First-principles data

When dihafnium nitride (#58) (face: (1 1 1), rich: N) is calculated with DFT-r2SCAN, the (111) surface energy γ for the lowest-energy termination at the nitrogen-rich limit is 2.01 J m⁻² and the work function Φ of the lowest-energy (111) surface termination at the N-rich limit is 4.20 eV.